r²SCAN molecular dynamics run on initially bare monoclinic HfO2(-111), then modified (O replaced by 2 Br: 5.3 per nm²), recoil ejection of HfBr2 from the surface, kick along the outward normal to the group HfBr2 as a whole, which has 3 Hf-Br and 1 Hf-O bonds to the surface and whose Hf lies 2.07 Å below the highest atom, 1.31 nm² cell at 0 K, one trajectory after a recoil of 12.2 eV, the departing fragment being the kicked atoms with any ligands that hung on them, less any that have broken away (remark: may be off, as the trajectory didn't conserve energy well) finished: backward pull on the departing fragment at 20.04 fs = 5.36 eV/Å, backward pull on the departing fragment at 44.04 fs = 6.87 eV/Å, backward pull on the departing fragment at 71.81 fs = -0.77 eV/Å, backward pull on the departing fragment at 101.64 fs = 3.59 eV/Å, backward pull on the departing fragment at 139.95 fs = 0.49 eV/Å, backward pull on the departing fragment at 179.47 fs = -0.17 eV/Å